DFT results

Mn₂CuAl [#47] was studied in WC, where its net spin moment equals 1.32 μB per atom. Within r2SCAN+SOC, the ordered Sn₀.₅Ge₀.₅(001) surface [#51] (12.3 Å film, hydrogen-capped) is found to have an ionization potential of 4.50 eV. Within MACE-MPA-0 (machine-learned potential), the CoCu₅(001) surface [#10] (6.2 Å film) is found to have a surface energy σ of 1.26 J/m^2. the beta-Si₃N₄(0001) surface [#176] (5.9 Å film) was studied in revPBE, where its electron affinity (EA) equals 3.54 eV. Measurements on Si3N4 (amorphous) find an electron affinity of 2.1 eV. Zr2Fe3Ga [P63/mmc] was studied in GGA-PBEsol, where its density of states N(E) averaged over approximately E_F ± 0.4 eV equals 0.712 states/eV per atom, its spin polarization near the Fermi level equals 2.46 % and its maximum local spin moment equals 1.482 Bohr magnetons. A sheet of SbGaSe₂Te [#8] (2 layers) was studied in PBE+D3(BJ) (remark: doubtful), where its density of states N(E) averaged over approximately E_F ± 0.2 eV equals 0.156 states/eV per atom. Within SevenNet-0 (machine-learned potential), a neutral Si vacancy in 2H-SiC [P63mc] (under +1.5% of biaxial strain in the (0001) plane, 36-atom cell, C-rich) is found to have a formation energy of 7.05 eV. Within GGA-PBE, the (110) surface of cristobalite-like GeSe2 [I-42d] (12.2 Å film) (remark: doubtful: it includes the strain energy of another functional's geometry) is found to have a surface energy σ of 0.41 J/m^2.